1. ordered In$_{0.25}$Ga$_{0.5}$Al$_{0.25}$ (R-3m, #166): PET-MAD-S 1.6 (machine-learned potential) elastic constant C11 62.62 GPa, elastic constant C12 50.27 GPa, elastic constant C13 48.36 GPa, elastic constant C33 70.00 GPa, elastic constant C44 -10.63 GPa
2. Y$_{2}$La$_{3}$Al (P4/mmm, #123): SevenNet-0 (machine-learned potential) elastic constant C11 33.33 GPa, elastic constant C12 36.07 GPa, elastic constant C13 33.82 GPa, elastic constant C33 40.34 GPa, elastic constant C44 5.12 GPa
3. VWSi$_{2}$C$_{4}$ (P3m1, #156): SevenNet-0 (machine-learned potential) elastic constant C11 277.8 GPa, elastic constant C12 139.4 GPa, elastic constant C13 186.6 GPa, elastic constant C33 383.6 GPa, elastic constant C44 -8.52 GPa
4. PbLiSb (F-43m, #216): DFT (PBEsol) (remark: doubtful: the cell is unstable against strain in DFT) elastic constant C11 37.87 GPa, elastic constant C12 31.19 GPa, elastic constant C44 -5.90 GPa
5. Ag$_{8}$SF$_{6}$ (R-3, #148): PET-MAD-S 1.6 (machine-learned potential) elastic constant C11 68.77 GPa, elastic constant C12 67.22 GPa, elastic constant C13 66.93 GPa, elastic constant C33 80.47 GPa, elastic constant C44 -4.66 GPa
6. MgGeN2 (P63/mmc): PET-OMat-S (machine-learned potential) (remark: doubtful: the cell is unstable against strain in DFT) elastic constant C11 59.57 GPa, elastic constant C12 101.3 GPa, elastic constant C13 52.36 GPa, elastic constant C33 297.1 GPa, elastic constant C44 -269.1 GPa
7. LaScIn (P4/nmm): PET-OMAD-S (machine-learned potential) elastic constant C11 66.92 GPa, elastic constant C12 40.31 GPa, elastic constant C13 39.27 GPa, elastic constant C33 72.64 GPa, elastic constant C44 -10.58 GPa
8. LuSbO$_{4}$ (I4$_{1}$/a, #88): DFT (PBEsol) (remark: doubtful: the cell is unstable against strain in DFT) elastic constant C11 284.9 GPa, elastic constant C12 137.9 GPa, elastic constant C13 77.17 GPa, elastic constant C33 231.5 GPa, elastic constant C44 25.90 GPa
9. BaSe$_{2}$O$_{6}$ (R3, #146): HSE06+D3(BJ) elastic constant C11 20.36 GPa, elastic constant C12 12.43 GPa, elastic constant C13 -3.61 GPa, elastic constant C33 12.56 GPa, elastic constant C44 0.31 GPa, highest zone-centre vibration of the computed cell 942.0 cm⁻¹
10. KBr$_{2}$Cl (R-3m, #166): DFT (PBEsol) elastic constant C11 8.33 GPa, elastic constant C12 8.26 GPa, elastic constant C13 8.19 GPa, elastic constant C33 20.99 GPa, elastic constant C44 0.41 GPa, highest zone-centre vibration of the computed cell 214.7 cm⁻¹
11. Au$_{2}$FeSb (I4/mmm, #139): SevenNet-l3i5 (machine-learned potential) (remark: not the ground state; doubtful: it relaxed to a cell whose proportions differ from the given one's by over 8%) elastic constant C11 84.41 GPa, elastic constant C12 106.6 GPa, elastic constant C13 100.7 GPa, elastic constant C33 144.2 GPa, elastic constant C44 0.00 GPa
12. ordered Mg$_{0.5}$Zn$_{0.5}$Se (R-3m, #166): SevenNet-l3i5 (machine-learned potential) elastic constant C11 99.85 GPa, elastic constant C12 65.04 GPa, elastic constant C13 43.34 GPa, elastic constant C33 115.5 GPa, elastic constant C44 9.39 GPa
13. LiYS2 (R3m): DFT (PBEsol) (remark: doubtful: the cell is unstable against strain in DFT) elastic constant C11 111.0 GPa, elastic constant C12 28.75 GPa, elastic constant C13 13.96 GPa, elastic constant C33 99.34 GPa, elastic constant C44 -21.53 GPa
14. MnCo5 (P-62m): r2SCAN meta-GGA (remark: doubtful) elastic constant C11 -204.6 GPa, elastic constant C12 710.2 GPa, elastic constant C13 100.5 GPa, elastic constant C33 325.6 GPa, elastic constant C44 30.90 GPa
15. MoNaLiSe$_{4}$ (I-4, #82): PET-MAD-S 1.6 (machine-learned potential) elastic constant C11 15.47 GPa, elastic constant C12 6.90 GPa, elastic constant C13 10.57 GPa, elastic constant C33 21.26 GPa, elastic constant C44 -2.66 GPa
16. iridium (Ir) (I4/mmm, #139): DFT (PBEsol) (remark: doubtful: the cell is unstable against strain in DFT) elastic constant C11 323.1 GPa, elastic constant C12 473.9 GPa, elastic constant C13 217.4 GPa, elastic constant C33 801.0 GPa, elastic constant C44 195.9 GPa
17. TaZrSi (P4/nmm, #129): PET-OMAD-S (machine-learned potential) elastic constant C11 176.8 GPa, elastic constant C12 184.5 GPa, elastic constant C13 86.43 GPa, elastic constant C33 302.4 GPa, elastic constant C44 81.06 GPa
18. Au$_{5}$SiP (P4/mmm, #123): MACE-MPA-0 (machine-learned potential) elastic constant C11 109.1 GPa, elastic constant C12 90.44 GPa, elastic constant C13 95.66 GPa, elastic constant C33 116.0 GPa, elastic constant C44 1.41 GPa
19. BiLuSr$_{2}$O$_{6}$ (Fm-3m, #225): DFT (PBEsol) (remark: doubtful: the cell is unstable against strain in DFT) elastic constant C11 278.2 GPa, elastic constant C12 61.49 GPa, elastic constant C44 -34.92 GPa
20. In2Sb2Yb (P-3m1): DFT (PBEsol) (remark: doubtful: the cell is unstable against strain in DFT) elastic constant C11 52.88 GPa, elastic constant C12 26.01 GPa, elastic constant C13 32.19 GPa, elastic constant C33 48.27 GPa, elastic constant C44 -55.70 GPa
21. MnRhPtSn (F-43m): HSE06 hybrid DFT (remark: doubtful: the cell is unstable against strain in DFT) elastic constant C11 41.37 GPa, elastic constant C12 230.4 GPa, elastic constant C44 90.16 GPa
22. Cu$_{2}$ScLuO$_{2}$S$_{2}$ (P4mm, #99): MACE-MPA-0 (machine-learned potential) elastic constant C11 163.3 GPa, elastic constant C12 44.92 GPa, elastic constant C13 44.31 GPa, elastic constant C33 94.34 GPa, elastic constant C44 -35.48 GPa
23. LaMgNS (R3m, #160): PET-MAD-S 1.6 (machine-learned potential) (remark: doubtful: the cell is unstable against strain in DFT) elastic constant C11 104.8 GPa, elastic constant C12 106.5 GPa, elastic constant C13 47.80 GPa, elastic constant C33 155.8 GPa, elastic constant C44 41.15 GPa
24. KRhS2 (R-3m): DFT (PBEsol) (remark: doubtful: the cell is unstable against strain in DFT) elastic constant C11 102.5 GPa, elastic constant C12 34.94 GPa, elastic constant C13 35.28 GPa, elastic constant C33 123.3 GPa, elastic constant C44 -25.50 GPa